The point defect Pb_Pt in Pt2 Si3 in P6_3/mmc (sublattice concentration 1/12) was studied in rev-vdW-DF2 (remark: doubtful: it includes the strain energy of another functional's geometry), where its substitution energy equals 3.93 eV. Ni2 Pb3 Sn1 Zn1 in Cm was studied in HISS, where its theoretical band gap equals 0.00 eV. Within DFT-r2SCAN, As1 Cu1 Pd1 Sb1 Sr1 in P4/nmm is found to have a formation energy of -0.70 eV/atom. The point defect As_S in Be2 S1 Se1 in I-42d (sublattice concentration 1/8) was studied in DFT-PBEsol, where its substitution energy equals 3.00 eV.